Compound & Symmetry & Case & Method & ¹¹B Fermi contact term A$_{iso}$ [MHz] & ¹¹B anisotropic hyperfine constant b (A∥ = a + 2b) [MHz] & ¹¹B quadrupolar coupling constant C$_Q$ [MHz] & Atomic spin population (Voronoi partitioning) [electrons] \\
\hline
h-boron nitride & P6$_3$/mmc & $\mathrm{Be_{B}}$–$\mathrm{C_{N}}$ center, at the measured lattice, charge +1, spin 1/2, about Cs symmetry, nucleus: B with 3 N at 1.44 to 1.46 Å, 1.46 Å from the atom with the most spin, mean of 2 alike, the lower in isotropic coupling's size of 2 such & DD-PBE0 on HSE06 geometries & -11.2 & 2.92 & 3.77 & 0.004 \\